Simulation summary

1. methylated amorphous SiO₂ with 2.8 × 10¹⁴ Si-CH₃/cm² and 1.4 × 10¹⁴ OH/cm² (SiOCH model), tris(acetylacetonato)ruthenium adsorbed on a full inhibitor layer of acetic acid (bound by AcOH + OH* → C2H3O2* + H2O; 0.7 per nm²), 1.45 nm² cell: transition-state theory on optB88-vdW//r2SCAN+rVV10 (remark: not checked against measurements; crowded by its periodic images; one patch of a glass that a learned potential made; the slab may have a lower form; with estimated vibrations) Arrhenius activation energy Ea,des for desorption of the intact molecule, T = 250 °C 1.32 eV, base-10 logarithm of the rate constant for desorption of the intact molecule in s⁻¹ at 150 °C 3.6, base-10 logarithm of the rate constant for desorption of the intact molecule in s⁻¹ at 250 °C 6.6, base-10 logarithm of the rate constant for desorption of the intact molecule in s⁻¹ at 350 °C 8.6